DFT results

Formula, System, Method, Remark, E_vac(with adsorbate) − E_vac(without adsorbate) [eV]
hydroxylated α-Al2O3 (0001) facet with bridge-bonded OH at a surface concentration of 15.3/nm², "intact adsorbed SnF4, adsorbate coverage of 0.73 per nm²", r²SCAN on r²SCAN+rVV10 geometries, "at best metastable, as a reacted form is lower; a bond of the surface opens", 1.99